Formula; System; Method; Remark; Ionization energy [eV]
ZrSnS4; sheet; DFT (PBEsol); -; 6.51
tungsten molybdenum oxide WMoO6; isolated sheet, +1.5% uniaxial strain along the shortest lattice vector, other dimensions fixed; revTPSS; doubtful; 8.11
hafnium selenide HfSe2; isolated sheet; revPBE; -; 5.30
thallium gallium sulfide TlGaS2; isolated sheet, constrained to the TlGaSe2 lattice; DFT (PBEsol); doubtful; 5.82